With AM05, we obtain for LiLa2O3H (Immm) ([100]–[010] shear strain: +4.5%) a calculated Eg (direct) of 2.747 eV.
With SCAN+rVV10, we obtain for Ir2Sn2SeS (Pc) (biaxially strained by +1.2% in the (010) plane) a calculated Eg (direct) of 0.888 eV.
Calculations on YInTeSe (R3m) with hybrid DFT (HSE06) yield a calculated Eg (direct) of 1.629 eV.
Calculations on CaZn2O3 (P3m1) with DFT (r2SCAN) yield a calculated Eg (direct) of 1.657 eV.
Calculations on PbHgSe2 (P3m1) with hybrid DFT (HSE06) yield a calculated Eg (direct) of 1.149 eV.
Calculations on Rb2LaYO4 (P2/m) with hybrid DFT (HSE06) yield a calculated Eg (direct) of 4.606 eV and a median energy of optical excitations of 10.90 eV.
Calculations on Pb3Sc2O6 (I4/mmm) with WC yield a calculated Eg (direct) of 1.314 eV.
With HSE06+D3(BJ), we obtain for C7H3F2As (P2_1/m) a calculated Eg (direct) of 3.291 eV.